DFT results

Compound	Symmetry	Method	Result
orthorhombic Th2NaP3	Immm, orthorhombic	the study of doping limits (r²SCAN, against HSE06's band edges)	p-type doping limit above the valence-band top 0.70 eV; n-type doping limit below the conduction-band bottom -0.83 eV
Al5Si18C20PN4	Pm	the study of doping limits (r²SCAN, against HSE06's band edges)	p-type doping limit above the valence-band top 0.92 eV; n-type doping limit below the conduction-band bottom 1.05 eV; lower doping limit 0.92 eV
tetragonal Cu2SrO2	I41/amd, tetragonal	the study of doping limits (r²SCAN, against HSE06's band edges)	p-type doping limit above the valence-band top -0.28 eV; n-type doping limit below the conduction-band bottom 1.65 eV
trigonal AlSc2Cu3O6	P-3m1, trigonal	the study of doping limits (r²SCAN, against HSE06's band edges)	p-type doping limit above the valence-band top -0.69 eV; n-type doping limit below the conduction-band bottom 2.82 eV
wurtzite InN	-	the study of doping limits (r²SCAN+rVV10, against HSE06's band edges)	p-type doping limit above the valence-band top 0.03 eV; n-type doping limit below the conduction-band bottom -2.91 eV
SrZrN2	R-3m	the study of doping limits (r²SCAN, against HSE06's band edges)	p-type doping limit above the valence-band top 0.66 eV; n-type doping limit below the conduction-band bottom -1.20 eV
pyrochlore Ta2Cd2O7	-	the study of doping limits (r²SCAN, against HSE06's band edges)	p-type doping limit above the valence-band top 1.60 eV
rhombohedral InSe	R-3m, rhombohedral	the study of doping limits (r²SCAN+rVV10, against HSE06's band edges)	p-type doping limit above the valence-band top 0.05 eV
BaPb2Ti2O7	Imm2	the study of doping limits (r²SCAN, against HSE06's band edges)	p-type doping limit above the valence-band top 1.05 eV; n-type doping limit below the conduction-band bottom 1.02 eV
cubic NiZrSi	F-43m, cubic	the study of doping limits (r²SCAN, against HSE06's band edges)	p-type doping limit above the valence-band top 0.07 eV; n-type doping limit below the conduction-band bottom -0.57 eV
cubic Zn7Mg24PbO32	Pm-3m, cubic	the study of doping limits (r²SCAN, against HSE06's band edges)	p-type doping limit above the valence-band top -0.59 eV; n-type doping limit below the conduction-band bottom 3.75 eV
tetragonal Pr2OBr2	P-4m2, tetragonal	the study of doping limits (r²SCAN, against HSE06's band edges)	p-type doping limit above the valence-band top -0.34 eV; n-type doping limit below the conduction-band bottom -1.13 eV